1. a free-standing (001) film of 3 cation layers cut from polar orthorhombic (Pca21) Hf0.5Zr0.5O2, polar axis c, Hf and Zr in alternate planes, 1×2 cell, with 1 × (O²⁻ added on the positive face and O²⁻ taken off on the negative face) per 53 Å² cell: r²SCAN on r²SCAN+rVV10 geometries (remark: not checked against measurements; it may have no barrier to the lower form; only metastable) surface energy (mean of both faces) 1.99 J/m2, energy relative to the bulk monoclinic (P21/c) phase 1151.5 meV per cation, vacuum level at the polarization's positive face minus that at its negative face 0.76 eV